According to r²SCAN+rVV10, initially bare Mo(110), after adsorbing 21.5 F per nm² (0.84 nm² cell) (remark: a rebuilt layer, which a real surface needn't reach; from a provisional projection) has an initial-state average ICOHP of the back bonds to Mo left unbroken, for surface Mo that gains 3 added F neighbours of -2.27 eV and a mean ICOHP of the intact Mo–Mo back bonds after modification, for surface Mo bonded to 3 added F of -2.02 eV.